First-principles data

compound & space group & case & measured & functional & remark & formation energy [eV/atom] \\
\hline
TiWO$_{5}$ & Pmm2 & - & - & DFT (PBE) & doubtful: it includes the strain energy of another functional's geometry & -2.40 \\
Ti$_{2}$N$_{2}$O & Cmc2$_{1}$ & - & - & DFT (PBE) & - & -1.84 \\
NaS & Fm-3m & - & NaS (P-62m): formation enthalpy -201.3 kJ/mol (298 K) & DFT (PBE) & doubtful: it includes the strain energy of another functional's geometry & -0.28 \\
PbCdSeTe & R3m & - & - & DFT (PBEsol) & - & -0.40 \\
NbGe2Sb & R3m & - & - & PET-OMat-S (machine-learned potential) & doubtful: it relaxed to a cell whose proportions differ from the given one's by over 8% & 0.09 \\
CdIn$_{2}$GeO$_{6}$ & P-6m2 & - & - & DFT-LDA & - & -1.58 \\
CdHgZn$_{2}$Te$_{4}$ & Cm & - & - & DFT (PBEsol) & doubtful: it includes the strain energy of another functional's geometry & -0.43 \\
GdMn$_{2}$Ge$_{2}$ & I4/mmm & - & - & DFT (PBE) & - & -0.48 \\
YGa$_{3}$Al$_{2}$N$_{6}$ & Cm & - & - & PET-OMAD-S (machine-learned potential) & - & -0.98 \\
SrAl$_{2}$TiO$_{6}$ & P4/mmm & - & - & DFT (PBEsol) & - & -2.75 \\
Pb2InTaO6 & Pmm2 & - & - & r2SCAN+rVV10 & doubtful: it includes the strain energy of another functional's geometry & -2.15 \\
Zr2VIr3Si3 & Amm2 & - & - & RPBE & doubtful: it includes the strain energy of another functional's geometry & -0.92 \\
Pb$_{3}$AsPO$_{8}$ & R3m & - & - & r2SCAN meta-GGA & doubtful: it includes the strain energy of another functional's geometry & -1.80 \\
Ti$_{6}$AlSiC$_{4}$ & P-6m2 & - & - & DFT (PBE) & - & -0.85 \\
W$_{2}$SeTe$_{3}$ & P-6m2 & P3m1 ordering, 15% unlike pairs & - & DFT-LDA & doubtful: it includes the strain energy of another functional's geometry & -0.16 \\
K$_{5}$SrCaP$_{3}$ & I-4m2 & - & - & revPBE+D3(BJ) & doubtful: it includes the strain energy of another functional's geometry & -0.51 \\